Calculated properties

compound  space group  system  theory  average DOS within approximately ±0.2 eV of the Fermi level [states/eV per atom]
titanium tantalum aluminum carbide TiTaAlC  P-3m1, trigonal  -  PBE  0.267
WTaSe₃Te  P3m1, trigonal  uniaxial ε_[11-20] = -2.4%, ε⊥ = 0  TPSS  0.727